DFT results

With r2SCAN+U, we obtain for CuPt2TiO7 in P-1 (temperature: 300) (remark: without scattering by spins) a phonon thermal conductivity κph in the direction where it is highest, from the Boltzmann equation with r2SCAN+U at room temperature of 12.87 W/(m·K), an average lattice thermal conductivity of the isotopically pure crystal at room temperature (BTE, r2SCAN+U) of 10.82 W/(m·K), a r2SCAN+U phonon thermal conductivity in the a direction at room temperature from Boltzmann transport theory of 11.20 W/(m·K), a κ_lat,b (300 K, BTE, r²SCAN+U) of 11.66 W/(m·K) and a κph ∥ c (300 K, BTE, r2SCAN with Hubbard U) of 8.24 W/(m·K). Calculations on MgNiO2 in R-3m (temperature: 300) with r2SCAN+U (remark: without scattering by spins) yield a phonon thermal conductivity κph in the direction where it is highest, from the Boltzmann equation with r2SCAN+U at room temperature of 26.81 W/(m·K), an average lattice thermal conductivity of the isotopically pure crystal at room temperature (BTE, r2SCAN+U) of 26.67 W/(m·K), a r2SCAN+U phonon thermal conductivity in the a direction at room temperature from Boltzmann transport theory of 26.81 W/(m·K), a κ_lat,b (300 K, BTE, r²SCAN+U) of 26.81 W/(m·K) and a κph ∥ c (300 K, BTE, r2SCAN with Hubbard U) of 21.79 W/(m·K). Calculations on Cu2TiO4 in I41/amd (temperature: 300) with r2SCAN+U (remark: without scattering by spins) yield a phonon thermal conductivity κph in the direction where it is highest, from the Boltzmann equation with r2SCAN+U at room temperature of 18.05 W/(m·K), an average lattice thermal conductivity of the isotopically pure crystal at room temperature (BTE, r2SCAN+U) of 13.56 W/(m·K), a r2SCAN+U phonon thermal conductivity in the a direction at room temperature from Boltzmann transport theory of 18.05 W/(m·K), a κ_lat,b (300 K, BTE, r²SCAN+U) of 18.05 W/(m·K) and a κph ∥ c (300 K, BTE, r2SCAN with Hubbard U) of 4.21 W/(m·K). With r2SCAN+U, we obtain for Cu2MgTiO4 in P2/m (temperature: 300) a phonon thermal conductivity κph in the direction where it is highest, from the Boltzmann equation with r2SCAN+U at room temperature of 13.34 W/(m·K), an average lattice thermal conductivity of the isotopically pure crystal at room temperature (BTE, r2SCAN+U) of 9.17 W/(m·K), a r2SCAN+U BTE 4ph share of heat-carrying phonon scattering at room temperature of 27.4 %, a Λ50 (r2SCAN+U phonon BTE, 300 K) of 17.9 nm, a r2SCAN+U phonon thermal conductivity in the a direction at room temperature from Boltzmann transport theory of 5.69 W/(m·K) and a κ_lat,b (300 K, BTE, r²SCAN+U) of 8.13 W/(m·K).